DFT results

hydroxylated α-cristobalite SiO₂(101) (single silanols, 4.9 OH/nm²), surface O atom (bonded to Si, and to W of the adsorbate; 0.1 Å below the adsorbate-free surface's top heavy atom) beside the adsorbed product of the step O-WF5* + Si2H6 → O-WHF4* + SiH2(SiH3)F (earlier: WF6 binds at O-H and loses F as HF), coverage 0.61 × 10¹⁴ cm⁻² / PBEsol ΔSCF on r²SCAN+rVV10 geometries (remark: its lab check passed, but had no case like this; the product may have lower forms) / core-level O 1s binding energy (from the vacuum level of the adsorbate-free surface, calibrated to one measured line): 538.09 eV / core-level O 1s binding-energy shift (relative to the substrate's own line): 0.15 eV